First-principles data

[r2SCAN] tetragonal TiTaMnCo [P4mm]: permittivity at 633 nm (ε1) = 17, permittivity at 633 nm (ε2) = 28
[r2SCAN] hexagonal Zr2IrAl3 [P63/mmc]: permittivity at 633 nm (ε1) = 1.1, permittivity at 633 nm (ε2) = 20
[r²SCAN+rVV10] Ba2ScPd3Sb4 [P-4m2]: permittivity at 633 nm (ε1) = 6.0, permittivity at 633 nm (ε2) = 9.9
[r²SCAN+rVV10] SrLa2Bi9 [P4/mmm]: permittivity at 633 nm (ε1) = -18, permittivity at 633 nm (ε2) = 23
[r2SCAN] trigonal LaYRu2Ga2 [P-3m1]: permittivity at 633 nm (ε1) = -8.6, permittivity at 633 nm (ε2) = 25
[r2SCAN] tetragonal V5RhGe2 [P-4m2]: permittivity at 633 nm (ε1) = -5.3, permittivity at 633 nm (ε2) = 30
[r2SCAN] Sr2RuZnN [P4/mmm]: permittivity at 633 nm (ε1) = -6.9, permittivity at 633 nm (ε2) = 11
[r2SCAN] tetragonal Ag2MgInS4 [I-4]: permittivity at 633 nm (ε1) = 3.7, permittivity at 633 nm (ε2) = 0.69